DFT results

tetragonal Zr$_6$N$_5$ (#139) / DFT-r2SCAN / volume 13 Å³ per atom
orthorhombic As$_2$Se$_5$ (#43) / r2SCAN+rVV10 / volume 31 Å³ per atom